First-principles data

formula, symmetry, system, functional, remark, net magnetic moment [μB/atom]
α-MnS, -, -, DFT (PBEsol), -, 2.04
CrIr2Rh, I4/mmm, "(100) surface, 3.8 Å film", DFT-LDA, doubtful, 0.00